Simulation summary

formula; space group; system; method; remark; result
orthorhombic TaTi; No. 51; SL with (m, n) = (2, 2); r2SCAN; -; D(E) averaged from about 0.4 eV below to about 0.4 eV above E_F 1.182 states/eV per atom
MnCo2Al4; P4/mmm; -; PBEsol; not the ground state; "crystallographic density D_x 5.149 g cm⁻³; average nearest-neighbor distance ⟨d_NN⟩ 2.434 Å; lattice constant a 3.985 Å; c 5.700 Å; average nearest-neighbor distance around Al (CN = 12) 2.646 Å"
monoclinic K2BiSbS2Te2; No. 6; SL with (m, n) = (3, 3); r2SCAN; doubtful: it includes the strain energy of another functional's geometry; formation energy per atom -0.75 eV per atom
tetragonal CrFe2Ru; No. 119; -; PBEsol; doubtful; formation energy per atom 0.07 eV per atom
monoclinic HfTiTe4; No. 12; -; r²SCAN+D3(BJ); -; average nearest-neighbor distance around Hf (CN = 6) 2.852 Å
orthorhombic MoWRhCo; No. 47; SL with (m, n) = (2, 2); SevenNet-l3i5 (machine-learned potential); -; formation energy per atom -0.07 eV per atom
SnAsSe3; -; sheet, bilayer, parallel stacking, Se over Se; HSE06+D3(BJ); -; workfunction 5.20 eV
trigonal Y2Pt2NiPdIn2; No. 156; SL with (m, n) = (1, 1); TPSS; -; calculated energy gap 0.00 eV